First-principles data

r2SCAN+rVV10//rev-vdW-DF2 gives the reaction MoO(acac)2* → MoO(acac)* + acac* on Mo(321) (acac: acetylacetonate) (remark: this method puts whole depositions too far uphill) a reaction energy for separately adsorbed reactants and products of -1.42 eV.
optB88-vdW//rev-vdW-DF2 gives the reaction Al(CH3)2F* → Al(CH3)F* + CH3* on Al/Ir-terminated IrAl(110) (remark: this method puts whole depositions too far uphill) a reaction energy for separately adsorbed reactants and products of -0.22 eV.
optB88-vdW//r2SCAN+rVV10 gives the reaction HfCp(NMe2)3 → C11H22HfN3* + H* (by C-H scission; HfCp(NMe2)3 = (cyclopentadienyl)tris(dimethylamido)hafnium) at a full inhibitor layer of C6H6 (bound by C6H6 → C6H6*; 2.5 per nm²) on clean Ru(0001) (simulation cell cross-section 1.57 nm²) (remark: not checked against measurements; includes a rearrangement of the surface; the inhibitors move aside, over an unknown barrier) an E(adsorbed products) − E(separated reactants) of -0.05 eV.
r2SCAN+rVV10 gives the ligand transfer Cl* + H(Me2amd) → Me2amd* + HCl (Me2amd = N,N'-dimethylacetamidinate), which hands Me2amd to a top Zn atom (originally bonded to 4 Cl) on (100)-oriented δ-ZnCl2 surface (1.82 nm^2 surface supercell) (remark: not checked against measurements; other bonds change too; the product has a lower form) an energy change of reaction, separated reactants to products after desorption of 1.66 eV.
r2SCAN+rVV10 predicts that the etch step (*N)2GeF2 + HCl(g) → (*N)GeClF2 + *NH (HCl breaking the Ge-N back bond; once the site has reacted with 1 HF; Ge in place of the reacting Si atom; the site also has a dative bond to *NH2) on β-Si3N4(0001) with 6.0 NH2 and 6.0 NH per nm² (1.50 nm² cell) (remark: not checked against measurements; other bonds change too) has a reaction energy from separated reactants to product at the most favorable site found of -0.90 eV.
r2SCAN+rVV10//rev-vdW-DF2 gives the reaction Hf(N(CH3)2)3N* → Hf(N(CH3)2)3* + N* on Hf/N-terminated HfN(100) (remark: this method puts whole depositions too far uphill; the program warned about an electronic state) a reaction energy for separately adsorbed reactants and products of 2.65 eV.
rev-vdW-DF2 gives iodine transfer from adsorbed TiI2 to the Si-terminated TiSi(210) surface (b < c < a setting) to form adsorbed TiI (remark: this method puts whole depositions too far uphill) a reaction energy for separately adsorbed reactants and products of 0.98 eV.
optB88-vdW//rev-vdW-DF2 gives the reaction CH2C(O)CCO* + O* → CHC(O)CCO* + OH* on the Ir(211) surface (remark: not checked against measurements) a reaction energy for separately adsorbed reactants and products of 0.24 eV.
RPBE//rev-vdW-DF2 predicts that the reaction AlH2F* → AlHF* + H* on Rh(111) (remark: this method puts whole depositions too far uphill; a bond is so stretched that an adsorbate may be little more than its pieces) has a reaction energy for separately adsorbed reactants and products of -0.04 eV.
HSE06-D3(BJ)//r2SCAN+rVV10 gives the reaction O-SiH(NMe2)2* + NH2 → O-Si(NMe2)2* + NH3 (hydrogen abstraction by a radical; following O-H* + SiH(NMe2)3 → O-SiH(NMe2)2* + HNMe2; the grafted Si is bonded to one O of the surface) on α-cristobalite SiO2(101) surface with 4.9 single silanol groups/nm² (slab area 1.63 nm² per cell) (remark: not checked against measurements) a final-state energy with the by-product desorbed, referenced to the isolated reactants of -0.73 eV, a reaction energy ΔE from non-interacting reactants to adsorbed products, desorption not included of -1.31 eV and a desorption energy of the gas-phase product of 0.58 eV.
r2SCAN+rVV10 predicts that the reaction H* + H* → H2(g) (recombinative desorption) at the two atoms of one dimer (C-H and C-H) on H-covered diamond(001)-2×1 (1.01 nm² cell) (remark: not checked against measurements) has a reaction energy to the separated products of 3.82 eV, a ΔE_rxn (adsorbed products, before desorption) of 3.77 eV and a desorption energy of the gaseous product of 0.06 eV.
r2SCAN+rVV10//rev-vdW-DF2 gives the elementary step H2O* → OH* + H* over the silicon-terminated (021) facet of C49-phase TiSi2 (axis convention a < c < b) (remark: not checked against measurements) a reaction energy for separately adsorbed reactants and products of -1.53 eV.
rev-vdW-DF2//r2SCAN+rVV10 predicts that the reaction O-H* + HfCp2Me2 → O-Hf(C5H5)Me2* + CpH (HfCp2Me2 = bis(cyclopentadienyl)dimethylhafnium) on hydroxylated (-111) surface of monoclinic ZrO2, with 4.5 bridging OH groups per nm² (simulation cell cross-section 1.33 nm²) (remark: not checked against measurements) has an E(adsorbed products) − E(separated reactants) of -0.93 eV, a ΔEr for non-interacting reactants going to non-interacting products of -0.39 eV, a reaction energy between isolated reactants and isolated products, surface annealed of -0.58 eV and a desorption energy of the gaseous by-product of 0.54 eV.
r2SCAN+rVV10//rev-vdW-DF2 gives Al(CH3CH(CH2)CH3)3 + TiF4 → Al(CH3CH(CH2)CH3)3F + TiF3 (all species adsorbed, γ-TiAl(110), Al termination) (remark: this method puts whole depositions too far uphill; the energy of spin polarization is rev-vdW-DF2's; the slab's lower magnetic state isn't used) a reaction energy for separately adsorbed reactants and products of 0.44 eV.
r2SCAN+rVV10//rev-vdW-DF2 gives the decomposition of chemisorbed or physisorbed CH3CH2CH3 to surface-bound CH3CH2CH2 and H on Al/Rh-terminated RhAl(110) (remark: not checked against measurements) a reaction energy for separately adsorbed reactants and products of 0.24 eV.
PBE0-D3(BJ) on r2SCAN+rVV10 geometries gives the reaction Si-N + HCl → Si-Cl + H-N of one molecule with one Si-N bond in SiOCN glass (H atomic fraction 11%, model stoichiometry Si40O40N18C10H14) (for one typical Si–N bond of length 1.81 Å, Si bound to 2 O and 2 N, departing N bound to 3 Si, Si–N–Si angles of 106° and 127° to this bond) (remark: the same calculation in r2SCAN+rVV10 missed its lab check on reaction energies; the glass is a bond-switching model) an E(product) − E(empty glass) − E(free molecule) of 0.74 eV.
optB88-vdW//rev-vdW-DF2 gives the formation of Al(CH3CH(CH2)CH3)3* and F* from Al(CH3CH(CH2)CH3)3F* on the RuAl(100) slab terminated by Al atoms (remark: this method puts whole depositions too far uphill) a reaction energy for separately adsorbed reactants and products of 0.60 eV.
RPBE//r2SCAN+rVV10 gives the etch step *NbCl2 + *Cl → NbCl3(g) (the Nb is an adatom, and takes Cl from the terrace) on Nb(110) with its terrace covered by 3.3 Cl per nm² (1.23 nm^2 surface supercell) (remark: not checked against measurements; the open-shell product is less sure) a reaction energy to the separated products of 3.35 eV, a product desorption energy of 2.98 eV and an energy to desorb the gaseous product from its lowest-energy adsorbed form found of 3.09 eV.
optB88-vdW//rev-vdW-DF2 predicts that the decomposition of chemisorbed or physisorbed Al(C2H5)2F to surface-bound Al(C2H5)2 and F on Al/Co-terminated CoAl(110) (remark: this method puts whole depositions too far uphill) has a reaction energy for separately adsorbed reactants and products of 0.65 eV.
RPBE//r2SCAN+rVV10 gives the etch step (*Si)2(*SiH)SiH + F(g) → (*Si)2(*SiH)Si• + HF(g) (F• taking H) on Si(100)-(2×1), with one H on each dimer atom (1.18 nm² cell) (remark: not checked against measurements) an energy change of reaction, separated reactants to products after desorption of -2.61 eV, a final-state energy before desorption, relative to the separated reactants of -2.60 eV and a product desorption energy of -0.01 eV.
optB88-vdW//rev-vdW-DF2 predicts that the reaction Ti(N(CH3)2)2(NH)* + H* → Ti(N(CH3)2)(NH)* + HN(CH3)2* on N/Ti-terminated TiN(100) (remark: this method puts whole depositions too far uphill) has a reaction energy for separately adsorbed reactants and products of 0.72 eV.
RPBE//r2SCAN+rVV10 predicts that the reaction O-H* + O-GaMe2* → (O)2GaMe* + CH4 (later ligand exchange; following O-H* + GaMe3 → O-GaMe2* + CH4; the grafted Ga is bonded to one O and one OH of the surface) on hydroxylated rutile SnO2(110) with 4.7 terminal OH and 4.7 bridging OH per nm² (periodic surface cell, 1.29 nm²) (remark: not checked against measurements; other bonds change too; sensitive to the slab's thickness) has a reaction energy to the separated products of 0.06 eV, a ΔE_rxn (adsorbed products, before desorption) of 0.49 eV and a desorption energy of the gaseous product of -0.43 eV.
rev-vdW-DF2//r2SCAN+rVV10 predicts that the etch step *Mg + *OH + HCl(g) → *Mg-Cl + H2O(g) (HCl turning OH into H2O; once the site has reacted with 1 HCl) on bare MgO(100) (1.41 nm² cell) (remark: not checked against measurements; the product is barely a minimum) has an adsorbed product complex energy with respect to the isolated reactants of 0.33 eV and a desorption energy of the gas-phase product of 0.25 eV.
r2SCAN+rVV10//rev-vdW-DF2 gives the reaction ZrCpCl* → ZrCl* + (Cp)* on Si-terminated ZrSi2(021) (axes c < a < b) (remark: this method puts whole depositions too far uphill) a reaction energy for separately adsorbed reactants and products of 1.10 eV.
optB88-vdW//rev-vdW-DF2 gives SiICH2CHCH2 dissociation into CH2CHCH2 and SiI on the Si-terminated (011) surface of IrSi (lattice axes b < a < c) (remark: not checked against measurements; an adsorbate has partly split) a reaction energy for separately adsorbed reactants and products of 0.18 eV.
HSE06-D3(BJ)//r2SCAN+rVV10 predicts that the reaction HfCl3* → HfCl2* + Cl* (further dissociation; following HfCl4 → HfCl3* + Cl*; the grafted Hf is bonded to three O of the surface) on clean α-Al2O3(0001) surface (periodic surface cell, 1.37 nm²) (remark: not checked against measurements; the initial surface has a lower form) has an energy of the products relative to the reactants of 1.21 eV and an energy of reaction to the product, lowest-energy site found of -0.42 eV.
RPBE//rev-vdW-DF2 gives the N(CH3)2* → CH3NCH2* + H* step on ruthenium/silicon-terminated CsCl-type RuSi(110) (remark: not checked against measurements) a reaction energy for separately adsorbed reactants and products of 0.30 eV.
rev-vdW-DF2 predicts that Al(CH3)3(a) + WOCl4(a) → Al(CH3)3Cl(a) + WOCl3(a) on a W(110) surface (remark: this method puts whole depositions too far uphill; a bond is so stretched that an adsorbate may be little more than its pieces) has a reaction energy for separately adsorbed reactants and products of -1.28 eV.
RPBE//rev-vdW-DF2 gives the decomposition of chemisorbed or physisorbed SiClI3 to surface-bound SiClI2 and I on Ni/Si-terminated NiSi(111) (remark: not checked against measurements) a reaction energy for separately adsorbed reactants and products of -1.56 eV.
optB88-vdW//rev-vdW-DF2 predicts that NH2* → NH* + H* on Pt(111) (remark: not checked against measurements) has a reaction energy for separately adsorbed reactants and products of -0.01 eV.
optB88-vdW//rev-vdW-DF2 predicts that CH3CCH* -> CH3CC* + H* on PtSi(011) with Si termination, in the b < a < c setting (remark: not checked against measurements) has a reaction energy for separately adsorbed reactants and products of 0.45 eV.
r2SCAN+rVV10//rev-vdW-DF2 gives the dissociation of adsorbed HF into adsorbed F and H on Si-terminated NbSi2(10-12) (remark: not checked against measurements) a reaction energy for separately adsorbed reactants and products of -1.71 eV.